First-principles data

AlK3P2 [P-1]
functional: r²SCAN+rVV10
effective electron mass at 31° to the a* axis: 0.34 m_0
electron mass 22° off the [01−1] direction: 0.37 m_0
electron mass 14° off the [101] direction: 0.40 m_0

C12H14N2O3 [P-1]
functional: r²SCAN+rVV10
elastic tensor component C24: -0.7 GPa
elastic tensor component C25: 3.5 GPa
elastic tensor component C26: 1.4 GPa
elastic tensor component C34: -0.2 GPa
elastic tensor component C35: 1.4 GPa
elastic tensor component C36: -1.3 GPa

Ga2SrSb2 [R-3m]
functional: r²SCAN+rVV10
CIELAB lightness: 73
CIE 1976 a* coordinate: 0.00
b* value: -4
CIELAB chroma C*: 4

RhSrAsO6 [P312]
functional: r²SCAN shifted to the HSE06 gap
static refractive index n(0): 2.51
high-frequency dielectric constant: 6.31
optical constant n at 589 nm: 1.81
birefringence Δn at long wavelengths: 0.577
birefringence value (Δn) at λ = 589 nm: 0.828
E_onset (direct absorption, α = 1/μm): 1.48 eV

Mn2LaSi2 [I4/mmm]
functional: r²SCAN
nearest-neighbour spacing d(Si–Si): 2.49 Å
Mn–Si nearest-neighbor distance: 2.51 Å
La–Si nearest-neighbor distance: 3.22 Å

LiNa2AsBr6 [R3]
functional: r²SCAN+rVV10
formation energy: -1.22 eV per atom

strontium-intercalated graphite (SrC6)
functional: r²SCAN
bulk modulus B: 146 GPa

Zn3PtLa2 [Pmm2]
functional: r²SCAN
ρλ product along the least favorable axis: 26.8 ×10⁻¹⁶ Ω m²